We ran HSE06-D3(BJ)//r2SCAN+rVV10 on the reaction O-H* + O-Zr(OH)3* → (O)2Zr(OH)2* + H2O (condensation; following O-H* + ZrCl4 → O-ZrCl3* + HCl and then O-ZrCl3* + H2O → O-ZrCl2(OH)* + HCl and then O-ZrCl2(OH)* + H2O → O-ZrCl(OH)2* + HCl and then O-ZrCl(OH)2* + H2O → O-Zr(OH)3* + HCl; the grafted Zr is bonded to one O and two OH of the surface) on hydroxylated α-Al2O3(0001), with 15.3 bridging OH per nm² (1.37 nm² cell) and found that its lowest unoccupied orbital energy of the slab on the vacuum scale after the step, once any gaseous product has left is -0.99 eV.

We ran HSE06-D3(BJ)//r2SCAN+rVV10 on the etch step (*Ge)SiH2(OH) + H2O(g) → *GeH + SiH2(OH)2(g) (H2O breaking the last Si-Ge back bond) on (111) surface of germanium with every outermost atom terminated by a single hydrogen atom (in-plane cell area of 1.25 nm²) (remark: its k-points omit Γ, so the gap may be too wide) and found that its lowest unoccupied orbital energy ε_LUMO of the slab relative to E_vac (post-step, any volatile product removed) is -3.05 eV.

When the reaction O-H* + SiF4 → O-SiF3* + HF (first ligand exchange) on SiO2(101) (α-cristobalite, 4.9 single silanols/nm²) (simulation cell of area 1.63 nm²) is calculated with HSE06-D3(BJ)//r2SCAN+rVV10, the lowest unoccupied orbital energy of the slab on the vacuum scale after the step, once any gaseous product has left is -1.51 eV.

When the reaction OH* + H2O2 → OOH* + H2O (surface group's replacement) on a-InGaZnO4 (6.9 OH/nm²) (simulation cell of area 1.16 nm²) is calculated with HSE06-D3(BJ)//r2SCAN+rVV10 (remark: one patch of a glass that a learned potential made), the lowest unoccupied orbital energy of the slab on the vacuum scale after the step, once any gaseous product has left is -3.42 eV.

When the reaction Si-H* + SiH3Me → Si-SiH2Me* + H2 (ligand exchange on a hydrogen-ended surface) on Si(100)-(2×1), with one H on each dimer atom (1.18 nm² cell) is calculated with r2SCAN+rVV10 (remark: its k-points omit Γ, so the gap may be too wide), the lowest unoccupied orbital energy of the slab on the vacuum scale after the step, once any gaseous product has left is -3.40 eV.